First-principles data

## F6MoPb (P312), +3% uniaxial strain along [0001]
sX-LDA results
calculated bandgap: 2.14 eV

## Ga2AsPO6 (R3m)
LMBJ results
calculated bandgap: 4.17 eV

## Sn2Nb2O7 (C2/m)
optB88-vdW results
calculated bandgap: 1.75 eV
lab value: Sn2Nb2O7 (pyrochlore, Fd-3m): band gap = 2.4 eV

## Au5Zn3 (P4/mmm), at 10 GPa
r²SCAN results
calculated bandgap: 0.00 eV

## CrFe2Ni9 (P4/mmm)
optB88-vdW results
calculated bandgap: 0.00 eV

## KNbO3 (P4mm), -2% biaxial strain in the (110) plane
r²SCAN results
calculated bandgap: 1.98 eV

## Nb4MoSi3C8 (P3m1), +1.6% biaxial strain in the (0001) plane
HSE06 results
calculated bandgap: 0.00 eV

## In2Lu6Pd (P-62m)
LDA (VWN) results
calculated bandgap: 0.00 eV

## As4BePbSn2 (I-4)
HSE12s results
calculated bandgap: 0.00 eV

## Sc6ZrTiO2 (Cm), on the lattice of Sc6HfZrO2
HSE06 results
calculated bandgap: 0.00 eV

## SZn (P63/mmc)
HSE12 results
calculated bandgap: 3.41 eV
lab value: SZn (cubic, F-43m): band gap = 3.68 eV (298 K)

## ferroelectric LiO3Ta (R3c)
GW (G0W0@r²SCAN) results
calculated bandgap: 5.52 eV
lab value: band gap = 4.7 eV

## Cu3PTe4 (P-43m)
PBEsol results
calculated bandgap: 0.00 eV

## C8Nb3Si5 (P3m1), at 2 GPa
HSE06 results
calculated bandgap: 0.00 eV

## Cl5CuFr2 (P4/mmm), -0.75% biaxial strain in the (001) plane
HSE06 results
calculated bandgap: 0.00 eV

## In2Sb7 (P-31m)
vdW-DF2 results
calculated bandgap: 0.00 eV